Calculated properties

amorphous InGaZnO₄ quenched at 270 K/ps, O atom (bonded to 2 In and 2 Zn; 2.67 Å from the defect) at an O vacancy holding one H (charge +1; as H on metal; the missing O was bonded to 2 In and 1 Zn; nearest metals Zn at 1.9 Å, In at 2.1 Å, In at 2.3 Å, Ga at 3.2 Å and Ga at 3.3 Å); DFT (r2SCAN) (remark: not checked against measurements; a learned potential made the glass; without the cell's charged background, about 0.2 eV higher per unit of positive charge; with the core hole its sign may differ); initial-state O 1s binding energy relative to the average for oxygen in the defect-free film: -0.01 eV; O 1s binding energy shift in the initial-state approximation, relative to the same atom without the defect: 0.53 eV